Calculated properties

We ran r²SCAN+D4 on Th₂PN₂H (Cmcm, no. 63) and found that its magnetic moment is 0.00 μB per atom.
We ran r²SCAN+rVV10 on ZnCdO₂ (I4̄2d, no. 122) and found that its bulk modulus is 130 GPa.
When Ga4Si3O12 (I-42d) (temperature: 300) is calculated with Boltzmann equation in r²SCAN, the mean lattice thermal conductivity at 300 K by the Boltzmann equation in r2SCAN is 9.80 W/(m K), the lattice thermal conductivity in r2SCAN at 300 K in the worst direction is 8.00 W/(m K), the ratio of the best direction's lattice thermal conductivity to the worst's at 300 K by the Boltzmann equation in r2SCAN is 1.34, the mean width of the phonons, as a share of their frequency, at 300 K by the Boltzmann equation in r2SCAN is 1.21 % and the share of the lattice thermal conductivity that is tunnelling between modes at 300 K by the Boltzmann equation in r2SCAN is 6.16 %.
We ran r²SCAN on Ni₂CaSrH₆ (P4/nmm, no. 129) and found that its calculated band gap is 0.00 eV.